First-principles data

Calculations on tetragonal CaIn [I4/mmm] (structure optimized with r2SCAN) with LAK yield an areal ballistic conductance for transport normal to the (001) plane of 0.504 ×10¹⁵ S/m², an areal ballistic conductance for transport normal to the (100) plane of 0.217 ×10¹⁵ S/m², an areal ballistic conductance for transport normal to the (110) plane of 0.234 ×10¹⁵ S/m², an areal ballistic conductance for transport normal to the (101) plane of 0.414 ×10¹⁵ S/m² and an areal ballistic conductance for transport normal to the (111) plane of 0.373 ×10¹⁵ S/m². Calculations on the transition state of the gas-phase reaction Ru(chd)(CO)2 + SiF(OH)(OSiH3)2 → RuH(OSiF(OSiH3)2)(chd)(CO)2 (singlet path; second reactant: a molecular model of a silanol beside a fluoride; surface modeled: silica; chd: 1,3-cyclohexadiene) with ωB97X-D3(BJ) yield a bond-breaking H···O distance of 1.47 Å, a Mayer bond order for the H-O bond being cleaved of 0.20, a r_Ru–H (forming bond) of 1.61 Å, a MBO(Ru···H) for the bond being formed of 0.61, a r_Ru–O (forming bond) of 2.19 Å and a MBO(Ru···O) for the bond being formed of 0.40. Calculations on a C atom (bonded to O and 2 C, and to Ru of the surface) of intact adsorbed acetone on bare, unpassivated (110) RuAl (adsorption density 1.00 nm⁻²) with r2SCAN+rVV10 yield a length of the C–O bond of 1.41 Å, an interatomic distance between bonded C atoms of 1.51 Å, a C–Ru bond length to the surface of 2.10 Å and a z coordinate relative to the highest non-hydrogen atom of the slab without adsorbate of 2.0 Å. Calculations on the aqueous cleavage of the Si-N bond of Si(OH)2-NH in the ring Si(OH)2NH(SiH2NH)3 (a cluster model of silicon nitride) by F⁻ (associative pathway, 3 additional explicit waters, etchant concentration 1 mol/L) with PBE0-D3(BJ)/SMD//B3LYP-D4 (remark: this method missed its lab check; ωB97M-V's Si-N barriers are far below those from measured etch rates) yield an overall free-energy barrier ΔG‡ (25 °C, largest climb from the reactants or any earlier minimum) of 76.2 kJ/mol and a common logarithm of the transition-state theory (TST) rate per bond per second in 1 molar etchant at 25 °C of -0.6. With r2SCAN molecular dynamics, we obtain for one impact of a neutral 5 eV Cl atom on rearranged form of amorphous SiO2 with F (incident along the normal, aimed at a point 0.1 Å from the highest Si atom, on a line that passes 0.89 Å from F 0.8 Å above the top and 0.10 Å from Si 0.4 Å below the top, slab at 0 K, depths below the host's highest atom, negative above it) (remark: one trajectory, not a mean; a learned potential made the glass) a projectile nearest-neighbour distance after 112.4 fs of 2.19 Å, a projectile nearest-neighbour distance after 154.3 fs of 2.47 Å, a projectile nearest-neighbour distance after 190.3 fs of 2.75 Å and a projectile nearest-neighbour distance after 217.3 fs of 3.35 Å. Calculations on the electron-induced dipolar dissociation of gaseous InFCl2 into Cl⁻ and InFCl⁺ with ωB97M-V//ωB97X-D3(BJ) (remark: not checked against measurements) yield a thermodynamic threshold (T = 0 K) of 8.56 eV. With ωB97M-V//ωB97X-D3(BJ), we obtain for the gas-phase dissociative ionization e⁻ + PGMEA → CH3OCH2CHCH3 + OAc⁺ (rearranged) + 2 e⁻ (parent molecule: 1-methoxy-2-propyl acetate) a thermodynamic threshold (T = 0 K) of 11.48 eV. With r2SCAN with HSE06 band edges, we obtain for substitutional Bi on the Al site in aluminum nitride (AlN) a highest thermodynamically stable charge state of 2 e and a lowest stable net charge of -2 e. With HSE06 ΔSCF, we obtain for a C atom (bonded to 1 N at 1.52 Å and 3 Si at 1.96 to 1.99 Å; bonded to the added N; 1.3 Å into the 4H-SiC from the interface at the Si face (0001) of 4H-SiC) at a C dangling bond (backed by three C, a C on a Si site of the top layer) with N in place of the C (charge +1; spin moment 1 μB; 1.1 Å into the 4H-SiC from the interface at the Si face (0001) of 4H-SiC) in a stack of model 4 of SiO2 on polar 4H-SiC surfaces (remark: atoms' shifts narrowly missed their lab check; one small model of the interface; the mean of any spin-split line) a defect-induced shift in the C 1s binding energy of the same atom of 1.61 eV. Calculations on a neutral Ne atom interacting with a neutral K atom in vacuum (energies in the center-of-mass system, classical scattering by the repulsive branch of the lowest state identified) with scalar-relativistic CCSD(T) (remark: not checked against measurements) yield a diffusion cross section at 100 eV of 2.62 Å², a diffusion cross section at 300 eV of 1.38 Å², a diffusion cross section at 1000 eV of 0.643 Å² and a diffusion cross section at 3000 eV of 0.257 Å². With hybrid DFT (HSE06), we obtain for the complex formed by substitutional Al on the Ga site and the N self-interstitial in gallium nitride (GaN) (charge 0, spin 1/2, about C1 symmetry, nucleus: Ga with 4 N at 1.86 to 1.93 Å, 1.86 Å from the atom with the most spin) (remark: the isotropic part lacks core polarization) a ⁶⁹Ga isotropic hyperfine coupling of -78.3 MHz and an axial hyperfine coupling constant b of ⁶⁹Ga (with A∥ = a + 2b) of 2.36 MHz. With DFT (r2SCAN), we obtain for an H atom (neighbours Zn at 1.58 Å (which has 3 O), Ga at 1.98 Å (4 O); nearest O at 2.44 and 2.53 Å) at an O vacancy holding one H (charge -1; as H on metal; the missing O was bonded to 2 Ga and 1 Zn; nearest metals Zn at 1.9 Å, Ga at 2.0 Å, Ga at 2.7 Å, Ga at 3.2 Å and In at 3.4 Å) in amorphous phase of In-Ga-Zn-O with 1:3:2 cation stoichiometry (remark: such values missed their lab check, which had only other elements; a learned potential made the glass; metals trap two of the electrons, and in HSE06 such forms are almost never as stable as charge +1) a ²H QCC (C_Q) of 0.062 MHz and an electric field gradient asymmetry parameter of 0.29. Calculations on an O vacancy decorated with NH near the interface of amorphous Al2O3 on amorphous InGaZnO4 (z = 0.6 Å into amorphous Al2O3, with z = 0 at interface 1) with DFT (r2SCAN) (remark: one site in one model; a lower structure may be missing; the passivant doesn't stay bonded at the defect; not checked against measurements) yield a passivation reaction energy (negative if exothermic) exchanging atoms with N2 molecules and H2 molecules, Fermi level at mid-gap of amorphous InGaZnO4 of 1.75 eV and a passivation energy, NH3 in and H2 out, exothermic < 0, Fermi level at amorphous InGaZnO4 mid-gap of 2.74 eV. With r2SCAN+rVV10, we obtain for the reaction SiMe3(NHSiMe3) → SiMe3* + NHSiMe3* (SiMe3(NHSiMe3) = hexamethyldisilazane) on clean molybdenum (110) surface (surface cell area 1.12 nm²) (remark: not checked against measurements) an energy of the adsorbed products relative to the separated reactants of -2.44 eV. With DFT (LDA), we obtain for a parallel bilayer of MoS2 sliding from AbA BcB to AbA CaC stacking (at +4% biaxial strain, sites lettered from the bottom, anions in capitals) (remark: not checked against measurements) a 2D elastic tensor component C11 of one layer of 109.7 N/m and a 2D elastic tensor component C12 of one layer of 26.8 N/m. With TASK on r2SCAN geometries, we obtain for SiGe (F-43m) with P on 3.12% of the Si sites (7.3×10²⁰ cm⁻³) (ordered alloy, periodic array of neutral dopants, at the undoped r2SCAN lattice, no spin-orbit coupling) (remark: the same calculation in HSE06 missed its lab check) an optical mass m_opt of the unperturbed host bands filled to the same electron concentration of 0.353 m₀ and an unscreened plasma energy E_p for an equal density of conduction electrons in the frozen band structure of the undoped crystal of 1.69 eV. With HSE06 on r2SCAN geometries, we obtain for an O atom (neighbours Ga at 1.78 Å (which has 4 O), Zn at 1.91 Å (4 O), Zn at 2.03 Å (3 O); 2.67 Å from the defect) at an O vacancy holding one H (charge -1; as H on metal; the missing O was bonded to 1 In, 1 Ga and 2 Zn; nearest metals Zn at 1.8 Å, In at 2.0 Å, Ga at 2.2 Å, Zn at 2.3 Å and In at 3.4 Å) in a-InGaZnO4 model prepared by cooling at 270 K/ps (remark: such values missed their lab check; a learned potential made the glass; it may ionize in a larger cell; metals trap two of the electrons, and in HSE06 such forms are almost never as stable as charge +1; includes a lasting rearrangement of the glass) a nuclear quadrupole coupling constant C_Q of ¹⁷O of -4.83 MHz and an electric field gradient asymmetry parameter of 0.60. With B2GP-PLYP-D3(BJ)//ωB97X-D3(BJ), we obtain for the gas-phase dissociative ionization e⁻ + WCl5(NHMe) → WCl4(NHMe) + Cl⁺ + 2 e⁻ (remark: not checked against measurements) a thermodynamic threshold (T = 0 K) of 15.13 eV. With hybrid DFT (HSE06), we obtain for interstitial hydrogen in amorphous indium zinc oxide (In:Zn = 1:2) (simulation cell of 156 atoms, sample ID 1, Fermi level at the conduction band bottom, energies vs. ½H2) (remark: a learned potential made the glass; not checked against measurements; includes a lasting rearrangement of the glass) a formation energy of a hydroxyl with two nearby trapped electrons at the most stable site in charge state -1 of 0.63 eV. Calculations on a single Ru atom adsorbed on a pseudomorphic Al single layer on Ru(0001) with RPBE (remark: not checked against measurements; the added element's arrangement is assumed) yield a ΔE_hop, easy direction of 0.332 eV. With transition-state theory on r2SCAN-D4//PBE0-D3(BJ), we obtain for the gas-phase reaction Mo(OiPr)6 + H2O → Mo(OH)(OiPr)5 + iPrOH (remark: not checked against measurements; the barrier from the reactants' complex may be much higher) a log10 of the pseudo-first-order rate coefficient (s⁻¹) at 200 °C under 100 Pa of the co-reactant of -6.1, a log10 of the pseudo-first-order rate coefficient (s⁻¹) at 300 °C under 100 Pa of the co-reactant of -4.9 and a log10 of the pseudo-first-order rate coefficient (s⁻¹) at 400 °C under 100 Pa of the co-reactant of -4.0. Calculations on MoO2Cl adsorbed on Si-terminated tetragonal MoSi2(112) with rev-vdW-DF2 (remark: the surface itself rearranges) yield a zero-point energy change on adsorption (ΔZPE) of 0.04 eV, a Bader charge on the adsorbate (net) of -1.77 e, a Δφ on adsorption at 1.24 nm² per adsorbate of 0.69 eV and a highest harmonic wavenumber of the adsorbate of 613 cm⁻¹. With LAK on r2SCAN geometries, we obtain for a Ga atom (bonded to 4 O; 3.59 Å from the defect) at an O vacancy holding two H (charge 0; as two H on metals; the missing O was bonded to 3 Ga; nearest metals Ga at 2.0 Å, Ga at 2.0 Å, Ga at 2.5 Å, Ga at 3.2 Å and Ga at 3.6 Å) in In-Ga-O in the amorphous phase (In:Ga at. ratio 1:5) (remark: such values missed their lab check; a learned potential made the glass) a quadrupole interaction constant C_Q of the ⁷¹Ga nucleus of 22.7 MHz. Calculations on the reaction O-[C4H13NSi]* + HfCl4 → O-HfCl3* + [C4H13NSi]Cl at a full inhibitor layer of bis(dimethylamino)dimethylsilane (bound by SiMe2(NMe2)2 + 2 H* → SiC4H13N* + C2H7N; 2.0 per nm²), less one molecule per cell, on a-WO3 with 4.1 OH/nm² (W native oxide model) (surface cell area 1.46 nm², p = 10 Pa) with transition-state theory on HSE06-D3(BJ)//r2SCAN+rVV10 (remark: not checked against measurements; an upper limit; assumes that the by-product leaves freely; one patch of a glass that a learned potential made; the final products' energy is unknown; the product isn't quite the equation's; with estimated vibrations) yield a log10 of the net turnover frequency in s⁻¹ at 150 °C, neglecting competing reactions of -25.3, a log10 of the net turnover frequency in s⁻¹ at 250 °C, neglecting competing reactions of -17.9 and a log10 of the net turnover frequency in s⁻¹ at 350 °C, neglecting competing reactions of -12.9.